* rocksalt zirconium(III) nitride, under uniaxial strain of +0.75% in the [001] direction: PBEsol wavenumber of the lowest-lying optical phonon at the Brillouin zone centre (negative if imaginary) 480.1 cm^-1
* cubic MgAg2Sc (space group Fm-3m): vdW-DF-C09 wavenumber of the lowest-lying optical phonon at the Brillouin zone centre (negative if imaginary) 95.93 cm^-1
* GeSSe, two-dimensional crystal, in the SnSSe lattice: revPBE wavenumber of the lowest-lying optical phonon at the Brillouin zone centre (negative if imaginary) 55.25 cm^-1
* BaNa2S2 (space group P-3m1): MACE-MPA-0 (machine-learned potential) wavenumber of the lowest-lying optical phonon at the Brillouin zone centre (negative if imaginary) 103.2 cm^-1
* orthorhombic In3GaSb2P2 (space group Cmm2): r2SCAN wavenumber of the lowest-lying optical phonon at the Brillouin zone centre (negative if imaginary) 50.93 cm^-1
* trigonal SrCd2As2 (space group P-3m1), under uniaxial strain of +3% in the [1-100] direction: PET-MAD-S 1.6 (machine-learned potential) wavenumber of the lowest-lying optical phonon at the Brillouin zone centre (negative if imaginary) 59.55 cm^-1
* tetragonal SnSi9 (space group I-4m2): PBE wavenumber of the lowest-lying optical phonon at the Brillouin zone centre (negative if imaginary) 71.02 cm^-1
* beta-tellurium(VI) oxide: PBE wavenumber of the lowest-lying optical phonon at the Brillouin zone centre (negative if imaginary) 173.7 cm^-1
* trigonal Ge3Si (space group P-3m1), -1% equibiaxial strain in (11-20): LDA wavenumber of the lowest-lying optical phonon at the Brillouin zone centre (negative if imaginary) 48.64 cm^-1
* SiGe (space group P-3m1): Tersoff (force field) wavenumber of the lowest-lying optical phonon at the Brillouin zone centre (negative if imaginary) 84.63 cm^-1
* rhombohedral NbMoN2 (space group R-3m): PET-OMat-S (machine-learned potential) wavenumber of the lowest-lying optical phonon at the Brillouin zone centre (negative if imaginary) -242.2 cm^-1
* tetragonal CoCuAl2 (space group P4/mmm): SevenNet-0 (machine-learned potential) (remark: doubtful: it relaxed to a cell whose proportions differ from the given one's by over 8%) wavenumber of the lowest-lying optical phonon at the Brillouin zone centre (negative if imaginary) 88.04 cm^-1